Calculated properties

- Ba2LaAg5S6 in C2/m, Y on Ba's site: r²SCAN with HSE06 band edges ε(1-/1+) − E_v 2.03 eV, E_c − ε(1-/1+) 0.23 eV
- ordered K1.5Na0.5ThO3 in C2/c, H_{i} center: DFT-HSE06 ε(1-/1+) − E_v 3.68 eV, E_c − ε(1-/1+) 1.58 eV
- C16H6O8Pb2 in C2/m, Va_{C} center, site 4i at 0.2 0 0.66: DFT-HSE06 (remark: further charges may be stable) ε(0/1+) − E_v 0.22 eV, E_c − ε(0/1+) 3.03 eV, ε(1-/0) − E_v 3.08 eV, E_c − ε(1-/0) 0.17 eV
- ordered Mg0.5Zn0.5Se in I-42d, Zn_{Se} center: r²SCAN+rVV10 with HSE06 band edges (remark: further charges may be stable) ε(1-/0) − E_v 2.83 eV, E_c − ε(1-/0) 0.23 eV
- Rb2AgNbS4 in Fddd, Sr_{Ag} center: r²SCAN+rVV10 with HSE06 band edges (remark: further charges may be stable) ε(0/1+) − E_v 2.26 eV, E_c − ε(0/1+) 0.87 eV
- Ag2CdSnSeS3 in Cm, F_{Se} center: r²SCAN+rVV10 with HSE06 band edges ε(1-/1+) − E_v 0.90 eV, E_c − ε(1-/1+) 0.22 eV
- Al6Ge5 in R-3c, P on Ge's site, site 12c at 0 0 0.14: DFT-HSE06 ε(0/1+) − E_v 0.83 eV, E_c − ε(0/1+) 0.00 eV
- BaPt2P3 in P21/c, Se_{P} center, site 4e at 0.07 0.12 0.57: DFT-HSE06 ε(0/1+) − E_v 0.46 eV, E_c − ε(0/1+) 0.01 eV
- diamond cubic Si in Fd-3m, Zn on Si's site next to interstitial H: DFT-HSE06 ε(1-/0) − E_v 0.25 eV, E_c − ε(1-/0) 0.89 eV
- monoclinic HfO2, Ca_{Hf}–Lu_{Hf} pair: PBE0 (remark: the host may rearrange around Ca_Hf–Lu_Hf(+1); the host may rearrange around Ca_Hf–Lu_Hf(0)) ε(0/1+) − E_v 0.70 eV
- beta-BeO, Cu_{Be} center: r²SCAN with HSE06 band edges (remark: further charges may be stable) ε(0/1+) − E_v 1.61 eV, E_c − ε(0/1+) 7.53 eV, ε(1-/0) − E_v 4.14 eV, E_c − ε(1-/0) 5.00 eV, ε(3-/1-) − E_v 8.42 eV, E_c − ε(3-/1-) 0.72 eV
- kyanite-type Al2GeO5, Va_{Al} center, site 2i at 0.04 0.32 0.3: DFT-HSE06 ε(3-/2-) − E_v 2.63 eV, E_c − ε(3-/2-) 3.41 eV